First-principles data

Q: What does DD-PBE0 + transition-state theory with r²SCAN prefactors give for H_i defect in amorphous In-Ga-Zn oxide, cation ratio In:Ga:Zn = 3:2:1 (average over samples) (remark: a learned potential made the glass; the activation energy is too high, to judge by measurements)?
A: The log10 D$_{eff}$ [cm²/s] (T = 100 °C, E$_F$ = CBM, trapping at q = -1) is -17.5, the log10 D$_{eff}$ [cm²/s] (T = 200 °C, E$_F$ = CBM, trapping at q = -1) is -14.1, the log10 D$_{eff}$ [cm²/s] (T = 300 °C, E$_F$ = CBM, trapping at q = -1) is -11.9 and the log10 D$_{eff}$ [cm²/s] (T = 400 °C, E$_F$ = CBM, trapping at q = -1) is -10.3.

Q: What does HSE06 + transition-state theory with r²SCAN prefactors give for oxygen vacancy in amorphous In–Ga–Zn–O (In:Ga:Zn = 2:1:3) (average over samples) (remark: a learned potential made the glass; not checked against measurements)?
A: The log10 D$_{eff}$ [cm²/s] (T = 100 °C, E$_F$ = CBM, trapping at q = 0) is -20.1, the log10 D$_{eff}$ [cm²/s] (T = 200 °C, E$_F$ = CBM, trapping at q = 0) is -16.1, the log10 D$_{eff}$ [cm²/s] (T = 300 °C, E$_F$ = CBM, trapping at q = 0) is -13.5 and the log10 D$_{eff}$ [cm²/s] (T = 400 °C, E$_F$ = CBM, trapping at q = 0) is -11.7.

Q: What does DD-PBE0 + transition-state theory with r²SCAN prefactors give for H_i defect in amorphous In-Ga-Zn oxide, cation ratio In:Ga:Zn = 3:1:1 (N = 168 atoms, sample 4) (remark: a learned potential made the glass; the activation energy is too high, to judge by measurements)?
A: The log10 of the defect diffusivity in cm²/s, charge +1, 100 °C is -16.5, the log10 of the defect diffusivity in cm²/s, charge +1, 200 °C is -13.5, the log10 of the defect diffusivity in cm²/s, charge +1, 300 °C is -11.6 and the log10 of the defect diffusivity in cm²/s, charge +1, 400 °C is -10.1.

Q: What does HSE06 (relaxed in HSE06) + transition-state theory with r²SCAN prefactors give for H_i defect in amorphous In-Ga-Zn oxide, cation ratio In:Ga:Zn = 1:2:1 (N = 171 atoms, sample 1) (remark: a learned potential made the glass; the activation energy is too high, to judge by measurements)?
A: The log10 of the defect diffusivity in cm²/s, charge +1, 100 °C is -19.2, the log10 of the defect diffusivity in cm²/s, charge +1, 200 °C is -15.3, the log10 of the defect diffusivity in cm²/s, charge +1, 300 °C is -12.7 and the log10 of the defect diffusivity in cm²/s, charge +1, 400 °C is -10.9.

Q: What does HSE06 + transition-state theory with r²SCAN prefactors give for interstitial H in amorphous In-Ga-Zn oxide (In:Ga:Zn = 4:2:3) (168-atom sample no. 6) (remark: a learned potential made the glass; the activation energy is too high, to judge by measurements)?
A: The log10 of the defect diffusivity in cm²/s, charge +1, 100 °C is -17.1, the log10 of the defect diffusivity in cm²/s, charge +1, 200 °C is -13.7, the log10 of the defect diffusivity in cm²/s, charge +1, 300 °C is -11.5 and the log10 of the defect diffusivity in cm²/s, charge +1, 400 °C is -10.0.

Q: What does DD-PBE0 + transition-state theory with r²SCAN prefactors give for interstitial H in amorphous InGaZnO4 (cooled at 270 K/ps) (168-atom sample no. 7) (remark: a learned potential made the glass; the activation energy is too high, to judge by measurements)?
A: The log10 of the defect diffusivity in cm²/s, charge +1, 100 °C is -18.5, the log10 of the defect diffusivity in cm²/s, charge +1, 200 °C is -14.7, the log10 of the defect diffusivity in cm²/s, charge +1, 300 °C is -12.2 and the log10 of the defect diffusivity in cm²/s, charge +1, 400 °C is -10.5.

Q: What does r²SCAN + transition-state theory give for interstitial H in amorphous In-Ga-Zn oxide (In:Ga:Zn = 5:1:3) (168-atom sample no. 5) (remark: a learned potential made the glass; the activation energy is too high, to judge by measurements)?
A: The log10 of the defect diffusivity in cm²/s, charge +1, 100 °C is -22.3, the log10 of the defect diffusivity in cm²/s, charge +1, 200 °C is -17.6, the log10 of the defect diffusivity in cm²/s, charge +1, 300 °C is -14.5 and the log10 of the defect diffusivity in cm²/s, charge +1, 400 °C is -12.3.

Q: What does HSE06 + transition-state theory with r²SCAN prefactors give for an O vacancy in amorphous In-Ga-Zn oxide (In:Ga:Zn = 1:1:2) (162-atom sample no. 3) (remark: a learned potential made the glass; not checked against measurements)?
A: The log10 of the defect diffusivity in cm²/s, charge +2, 100 °C is -20.6, the log10 of the defect diffusivity in cm²/s, charge +2, 200 °C is -16.2, the log10 of the defect diffusivity in cm²/s, charge +2, 300 °C is -13.3 and the log10 of the defect diffusivity in cm²/s, charge +2, 400 °C is -11.4.

Q: What does HSE06 (relaxed in HSE06) + transition-state theory with r²SCAN prefactors give for O vacancy in amorphous In–Ga–O with a cation ratio In:Ga of 3:1 (average over samples) (remark: a learned potential made the glass; not checked against measurements)?
A: The log10 D$_{eff}$ [cm²/s] (T = 100 °C, E$_F$ = CBM, trapping at q = 0) is -20.6, the log10 D$_{eff}$ [cm²/s] (T = 200 °C, E$_F$ = CBM, trapping at q = 0) is -16.5, the log10 D$_{eff}$ [cm²/s] (T = 300 °C, E$_F$ = CBM, trapping at q = 0) is -13.8 and the log10 D$_{eff}$ [cm²/s] (T = 400 °C, E$_F$ = CBM, trapping at q = 0) is -12.0.

Q: What does HSE06 (relaxed in HSE06) + transition-state theory with r²SCAN prefactors give for interstitial H in amorphous In-Ga-Zn oxide (In:Ga:Zn = 1:4:1) (174-atom sample no. 4) (remark: a learned potential made the glass; the activation energy is too high, to judge by measurements)?
A: The log10 of the defect diffusivity in cm²/s, charge +1, 100 °C is -22.8, the log10 of the defect diffusivity in cm²/s, charge +1, 200 °C is -18.4, the log10 of the defect diffusivity in cm²/s, charge +1, 300 °C is -15.4 and the log10 of the defect diffusivity in cm²/s, charge +1, 400 °C is -13.4.

Task: estimate the r²SCAN + transition-state theory result for interstitial H in amorphous In-Ga-Zn oxide (In:Ga:Zn = 1:3:2) (168-atom sample no. 6) (remark: a learned potential made the glass; the activation energy is too high, to judge by measurements).
Answer: log10 of the defect diffusivity in cm²/s, charge +1, 100 °C -16.2, log10 of the defect diffusivity in cm²/s, charge +1, 200 °C -12.9, log10 of the defect diffusivity in cm²/s, charge +1, 300 °C -10.7 and log10 of the defect diffusivity in cm²/s, charge +1, 400 °C -9.2

Task: estimate the DD-PBE0 + transition-state theory with r²SCAN prefactors result for H_i defect in amorphous In-Ga-Zn oxide, cation ratio In:Ga:Zn = 1:3:6 (N = 154 atoms, sample 5) (remark: a learned potential made the glass; the activation energy is too high, to judge by measurements; the highest saddle's energy is only estimated).
Answer: log10 of the defect diffusivity in cm²/s, charge +1, 100 °C -18.3, log10 of the defect diffusivity in cm²/s, charge +1, 200 °C -14.9, log10 of the defect diffusivity in cm²/s, charge +1, 300 °C -12.6 and log10 of the defect diffusivity in cm²/s, charge +1, 400 °C -11.0